First-principles data

1. Mn2AlGe (I4mm): HSE06 hybrid DFT frequency of the lowest Γ-point optical mode (negative values denote imaginary frequencies) 118.9 cm-1
2. hexagonal Sr2Cu2SiGe (P-6m2): DFT (PBEsol) theoretical density 4.985 g/cm^3, mean nearest-neighbor separation 2.675 Å, cell parameter a 4.097 Å, c 9.234 Å, average distance from the Sr site to its 12 nearest neighbors 3.305 Å
3. tetragonal NiPdSc$_{2}$ (P4/mmm): MACE-MPA-0 (machine-learned potential) ΔH$_{f}$ -0.70 eV/atom
4. layered LiO$_{2}$Rh (R$\bar{3}$m): HSE06 hybrid DFT computed band-gap energy 3.37 eV
5. tetragonal SSe$_{2}$Sn$_{4}$Te (P4/mmm): DFT (PBEsol) frequency of the lowest Γ-point optical mode (negative values denote imaginary frequencies) -73.51 cm-1
6. orthorhombic Ba$_{2}$O$_{3}$Sr (Cmcm): r2SCAN meta-GGA longest O bond length in the first coordination shell 2.807 Å
7. monoclinic AlAsN$_{3}$Sb$_{3}$ (Pm): DFT (PBEsol) (remark: without LO-TO splitting) highest-frequency Γ mode without LO–TO splitting 727 cm-1
8. KNaTeBr6 (P312), +1% uniaxial strain along [11-20], other dimensions held: r2SCAN meta-GGA frequency of the lowest Γ-point optical mode (negative values denote imaginary frequencies) 11.77 cm-1, average high-frequency dielectric constant 3.320, long-wavelength refractive index n$_{∞}$ averaged over polarisation directions 1.822
9. monoclinic AlAsGaIn$_{2}$P$_{3}$ (Cm): r2SCAN meta-GGA volume 23.5 Å³ per atom
10. tetragonal GePW$_{2}$ (P4mm): HSEsol (remark: without LO-TO splitting) highest-frequency Γ mode without LO–TO splitting 341 cm-1
11. cubic CdCu$_{4}$Zr (F$\bar{4}$3m): MS-PBEl volume 14.3 Å³ per atom
12. tetragonal As$_{3}$CsMg$_{4}$ (P4/mmm): r2SCAN meta-GGA (remark: doubtful: two programs disagree under PBEsol) c-axis lattice thermal conductivity at 300 K 0.819 W m-1 K-1